compound	symmetry	functional	result
tetragonal ScMnRuSi2	#119	r2SCAN	unscreened Drude plasma frequency ħω_p 3.78 eV; minimum Drude plasma frequency over polarization directions 3.60 eV; energy of the lowest-lying plasmon 17.73 eV; solar absorptance of an opaque sample 46 %; visible light transmittance of a 10 nm film 24 %; hyperbolic bandwidth 0.00 eV
trigonal Sc2Pt3In	#164	r2SCAN	unscreened Drude plasma frequency ħω_p 4.74 eV; minimum Drude plasma frequency over polarization directions 4.68 eV; energy of the lowest-lying plasmon 12.18 eV; plasmonic quality factor −ε_1/ε_2 at 633 nm 1.2; solar absorptance of an opaque sample 33 %; visible light transmittance of a 10 nm film 54 %
hexagonal Hf3Rh2Al3	#189	r2SCAN	unscreened Drude plasma frequency ħω_p 3.91 eV; minimum Drude plasma frequency over polarization directions 2.95 eV; energy of the lowest-lying plasmon 16.71 eV; plasmonic quality factor −ε_1/ε_2 at 633 nm 0.08; solar absorptance of an opaque sample 39 %; visible light transmittance of a 10 nm film 19 %
trigonal Sr2PtSn6	#164	r2SCAN	unscreened Drude plasma frequency ħω_p 4.94 eV; minimum Drude plasma frequency over polarization directions 3.98 eV; energy of the lowest-lying plasmon 12.74 eV; plasmonic quality factor −ε_1/ε_2 at 633 nm 0.22; solar absorptance of an opaque sample 36 %; visible light transmittance of a 10 nm film 21 %
La2ScIr3Ge4	P-4m2	r2SCAN	unscreened Drude plasma frequency ħω_p 4.12 eV; minimum Drude plasma frequency over polarization directions 2.40 eV; energy of the lowest-lying plasmon 15.87 eV; plasmonic quality factor −ε_1/ε_2 at 633 nm 0.04; solar absorptance of an opaque sample 45 %; visible light transmittance of a 10 nm film 33 %
VRhIr2	Ama2	r2SCAN	unscreened Drude plasma frequency ħω_p 4.83 eV; minimum Drude plasma frequency over polarization directions 4.63 eV; solar absorptance of an opaque sample 34 %; visible light transmittance of a 10 nm film 6 %; hyperbolic bandwidth 0.00 eV; average interband contribution to Im(ε) in the 800–2500 nm range 45
rhombohedral Rh3Te8	#148	r2SCAN+rVV10	unscreened Drude plasma frequency ħω_p 2.42 eV; minimum Drude plasma frequency over polarization directions 1.58 eV; energy of the lowest-lying plasmon 19.14 eV; solar absorptance of an opaque sample 50 %; visible light transmittance of a 10 nm film 20 %; hyperbolic bandwidth 0.07 eV
monoclinic CuPdSe4	#12	r2SCAN	unscreened Drude plasma frequency ħω_p 4.70 eV; minimum Drude plasma frequency over polarization directions 3.22 eV; energy of the lowest-lying plasmon 20.10 eV; plasmonic quality factor −ε_1/ε_2 at 633 nm 0.75; solar absorptance of an opaque sample 29 %; visible light transmittance of a 10 nm film 23 %
orthorhombic WCr5	#65	r2SCAN	unscreened Drude plasma frequency ħω_p 3.27 eV; minimum Drude plasma frequency over polarization directions 2.83 eV; energy of the lowest-lying plasmon 17.14 eV; solar absorptance of an opaque sample 45 %; visible light transmittance of a 10 nm film 11 %; hyperbolic bandwidth 0.00 eV
orthorhombic Zr3Ni3Zn	#63	r2SCAN	unscreened Drude plasma frequency ħω_p 3.21 eV; minimum Drude plasma frequency over polarization directions 2.36 eV; energy of the lowest-lying plasmon 15.41 eV; plasmonic quality factor −ε_1/ε_2 at 633 nm 0.20; solar absorptance of an opaque sample 38 %; visible light transmittance of a 10 nm film 23 %
monoclinic MgRh4Ir	#12	r2SCAN	unscreened Drude plasma frequency ħω_p 5.03 eV; minimum Drude plasma frequency over polarization directions 3.84 eV; plasmonic quality factor −ε_1/ε_2 at 633 nm 0.83; solar absorptance of an opaque sample 22 %; visible light transmittance of a 10 nm film 14 %; hyperbolic bandwidth 0.00 eV
orthorhombic ordered TaW0.5Mo1.5	#65	r2SCAN	unscreened Drude plasma frequency ħω_p 7.31 eV; minimum Drude plasma frequency over polarization directions 7.11 eV; energy of the lowest-lying plasmon 11.82 eV; plasmonic quality factor −ε_1/ε_2 at 633 nm 0.14; solar absorptance of an opaque sample 36 %; visible light transmittance of a 10 nm film 23 %
rhombohedral YNiAl4Ge2	#166	r2SCAN	unscreened Drude plasma frequency ħω_p 3.47 eV; minimum Drude plasma frequency over polarization directions 2.70 eV; energy of the lowest-lying plasmon 15.89 eV; solar absorptance of an opaque sample 51 %; visible light transmittance of a 10 nm film 20 %; hyperbolic bandwidth 0.00 eV
orthorhombic ordered Hf0.75Ti0.25Ru	#47	r2SCAN	unscreened Drude plasma frequency ħω_p 4.30 eV; minimum Drude plasma frequency over polarization directions 4.25 eV; energy of the lowest-lying plasmon 12.90 eV; solar absorptance of an opaque sample 46 %; visible light transmittance of a 10 nm film 17 %; hyperbolic bandwidth 0.00 eV
epsilon′-Mg54Ag17	-	r2SCAN	unscreened Drude plasma frequency ħω_p 3.36 eV; minimum Drude plasma frequency over polarization directions 3.19 eV; energy of the lowest-lying plasmon 9.79 eV; plasmonic quality factor −ε_1/ε_2 at 633 nm 1.5; solar absorptance of an opaque sample 18 %; visible light transmittance of a 10 nm film 20 %
monoclinic Cu5Te6	#12	r2SCAN	unscreened Drude plasma frequency ħω_p 4.67 eV; minimum Drude plasma frequency over polarization directions 4.30 eV; energy of the lowest-lying plasmon 16.83 eV; plasmonic quality factor −ε_1/ε_2 at 633 nm 2.3; solar absorptance of an opaque sample 27 %; visible light transmittance of a 10 nm film 57 %